Computed values

the gas-phase ligand exchange MoO2F2 + SiH(CH3)3 → MoH(O)2F + SiF(CH3)3 was studied in ωB97M-V//ωB97X-D3(BJ), where its Eckart transmission coefficient for the highest-energy transition state at 100 °C equals 1, its Eckart transmission coefficient for the highest-energy transition state at 200 °C equals 1, its Eckart transmission coefficient for the highest-energy transition state at 300 °C equals 1 and its Eckart transmission coefficient for the highest-energy transition state at 400 °C equals 1.
the reaction Ir(Me-amd)(CO)2* → Ir(CO)2* + Me-amd* on Ir(111) precovered with 11.2 Al per nm² (1.61 nm² cell, Me-amd: N,N'-dimethylacetamidinate) was studied in r2SCAN+rVV10//rev-vdW-DF2 (remark: the same calculation in rev-vdW-DF2 missed its lab check on clean surfaces' barriers; the surface itself rearranges; an adsorbed state may be short-lived; the search may have missed a lower arrangement of the layer), where its activation energy from the adsorbed reactant equals 0.14 eV.
Within DD-RSH-CAM, Bi on Mg's site in rutile MgF2 in P42/mnm is found to have a distance between Bi and its nearest neighbor F in the +3 charge state of 1.93 Å, a displacement of Bi from the lattice site in charge state +3 of 0.01 Å, a distance between Bi and its nearest neighbor F in the +2 charge state of 2.06 Å, a displacement of Bi from the lattice site in charge state +2 of 0.03 Å, a distance between Bi and its nearest neighbor F in the +1 charge state of 2.20 Å and a displacement of Bi from the lattice site in charge state +1 of 0.15 Å.
Within r2SCAN+rVV10, the reaction SiHCl* → SiCl* + H* (decomposition of an adsorbed fragment; the group's H moves to a surface Si atom that is two bonds from its site) bridging the two atoms of one dimer (Si and Si) on otherwise uncovered Si0.5Ge0.5(001)-2×1, commensurate with the silicon lattice at −2.0% strain (periodic surface cell, 2.36 nm²) (remark: one random arrangement of the alloy) is found to have a length of the newly formed H-Si bond in the product of 1.50 Å.
Within HSE06 on r2SCAN geometries, a Zn atom (bonded to 5 O; 3.28 Å from the defect) at an O vacancy (charge +2; the missing O was bonded to 2 In and 1 Zn; nearest metals Zn at 2.2 Å, In at 2.6 Å, In at 2.6 Å, Zn at 2.9 Å and In at 3.1 Å) in amorphous InGaZnO_x (In/Ga/Zn molar ratio 3/1/2) (remark: such values missed their lab check; a learned potential made the glass) is found to have a nuclear quadrupole coupling constant C_Q of ⁶⁷Zn of 12.0 MHz.
Within PBE0-D3(BJ)/SMD//B3LYP-D4, the splitting of the Si–N linkage of Si(NH2)F2-N(SiH3)2 (a molecular model of silicon nitride) by a pair of HF molecules in aqueous media (3 additional explicit water molecules, 1 M preassociated etchant, alternative associative pathway, not the lowest path found) (remark: this method missed its lab check; rough, as a constrained structure stands in for a saddle; ωB97M-V's Si-N barriers are far below those from measured etch rates) is found to have a Gibbs free energy barrier at 25 °C (largest rise from the reactants or any preceding minimum) of 41.8 kJ mol⁻¹.
Within G0W0@ωB97X-D3(BJ)//ωB97X-D3(BJ), gaseous V(OiPr)3 (name: triisopropoxovanadium) (remark: not checked against measurements) is found to have an ionization energy of occupied level 19, counted from the highest, degenerate levels grouped of 19.0 eV, an ionization energy of occupied level 20, counted from the highest, degenerate levels grouped of 19.4 eV, an ionization energy of occupied level 21, counted from the highest, degenerate levels grouped of 22.4 eV, an ionization energy of occupied level 22, counted from the highest, degenerate levels grouped of 24.2 eV, an ionization energy of occupied level 23, counted from the highest, degenerate levels grouped of 29.7 eV and an ionization energy of occupied level 24, counted from the highest, degenerate levels grouped of 30.2 eV.
Within HSE, a Si atom (bonded to 2 O at 1.62 to 1.63 Å, 1 N at 1.72 Å and 1 Si at 2.43 Å; 1.2 Å from the defect's centre; 0.2 Å into the amorphous Si3N4 from the interface) at an O vacancy (charge 0; 0.3 Å into the amorphous Si3N4 from the interface) in a stack of SiO2 on Si3N4 (remark: one small model of the interface) is found to have a net charge on Si from ground-state IAO population analysis of 1.34 e.
Within r2SCAN on r2SCAN+rVV10 geometries, a C atom (in C4H10AlO; bonded to 3 H and Al) of the adsorbed product of the step Ge-H* + AlMe2(OiPr) → Ge-AlMe(OiPr)* + CH4 on H-terminated Ge(100)-(2×1) (one H per dimer atom) (θ = 0.78 nm⁻²) (remark: the product may have lower forms) is found to have a ground-state Bader charge of C of -0.71 e, a Bader charge of C with the core hole (hole charge included) of -1.37 e and a screening electrons gained by the adsorbate with the core hole (Bader count, which overstates charge transfer) of 0.26.
Within DD-PBE0 on HSE06 geometries, an Os(Al) center in alpha-Al2O3 in R-3c, rhombohedral (charge -2, spin 1/2, about C1 symmetry, nucleus: O with 3 Al at 1.75 to 1.86 Å and 1 Os at 2.28 Å, 2.28 Å from the atom with the most spin) (remark: this charge is never the stable one) is found to have an isotropic hyperfine interaction with the oxygen-17 nucleus of -108 MHz, an anisotropic ¹⁷O hyperfine coupling constant b (A∥ = a + 2b) of -12.1 MHz, a ¹⁷O CQ of 2.36 MHz and a ∫(ρ↑ − ρ↓) dV over the atom's Voronoi cell of 0.087 electrons.
the elementary reaction cyclo[C(CH3)(NCH3)N(CH3)SiH2]_ads → cyclo[C(CH3)(NCH3)N(CH3)SiH]_ads + H_ads over Ni/Si-terminated NiSi(010) (axis setting b < a < c) was studied in r2SCAN+rVV10//rev-vdW-DF2 (remark: the same calculation in rev-vdW-DF2 missed its lab check; a bond is so stretched that an adsorbate may be little more than its pieces; no saddle, as the path falls straight to the products; the top lies below the separated reactants or products), where its top of the proposed energy profile, referenced to the adsorbed reactant equals -0.06 eV.
An I(i) center in tetragonal TiAl3 in I4/mmm, tetragonal (lowest-energy site, I kicks out Al and occupies its site, I coordinated by 4 Ti and 8 Al, host Al displaced off-lattice) was studied in r²SCAN, where its I LVM energy (lowest of 3 modes, fixed host) equals 16 meV, its I vibrational energy ħω (middle of three modes, frozen host lattice) equals 19 meV and its highest I vibrational frequency ħω in the rigid-lattice approximation equals 19 meV.
Within G0W0@ωB97X-D3(BJ)//ωB97X-D3(BJ), gaseous AlMe2(CH2Ph) (name: (benzyl)dimethylaluminium) (remark: not checked against measurements) is found to have an ionization energy of occupied level 14, counted from the highest, degenerate levels grouped of 19.6 eV, an ionization energy of occupied level 15, counted from the highest, degenerate levels grouped of 21.4 eV, an ionization energy of occupied level 16, counted from the highest, degenerate levels grouped of 21.7 eV, an ionization energy of occupied level 17, counted from the highest, degenerate levels grouped of 23.4 eV, an ionization energy of occupied level 18, counted from the highest, degenerate levels grouped of 24.1 eV and an ionization energy of occupied level 19, counted from the highest, degenerate levels grouped of 26.4 eV.
Within HISS, H_i near the SiO2/Si-strained Si0.5Ge0.5(001) interface (on the a-SiO2 side, 5.4 Å from interface 1, bonds: 1 O at charge +1, 1 Si at charge -1) (remark: one site in one model; shallow levels aren't counted; its depth differs with its charge) is found to have a stable charge state q at EF = EV (Si0.5Ge0.5) of 1 e and a q(EF = E_CBM), Si0.5Ge0.5 of -1 e.
Within r²SCAN, an O atom (bonded to 2 In and 1 Zn; 3.36 Å from the defect) at an O vacancy (charge +2; the missing O was bonded to 2 In and 1 Zn; nearest metals Zn at 2.3 Å, In at 2.3 Å, In at 2.8 Å, In at 3.1 Å and In at 3.2 Å) in amorphous InGaZnO_x (In/Ga/Zn molar ratio 2/1/3) (remark: not checked against measurements; a learned potential made the glass; without the cell's charged background, about 0.2 eV higher per unit of positive charge; with the core hole its sign may differ) is found to have an initial-state O 1s core-level binding energy shift relative to the O average in the defect-free film of -0.27 eV and a change in the atom's initial-state O 1s binding energy on introducing the defect of 0.11 eV.
the activated complex in the gas-phase protolytic reaction between AlH(CH3)F and HF that yields AlHF2 and CH4 (on the singlet potential energy surface) was studied in ωB97X-D3(BJ), where its magnitude of the imaginary vibrational frequency equals 536 cm-1 and its total Hirshfeld charge of the reactant 1 fragment equals -0.04 e.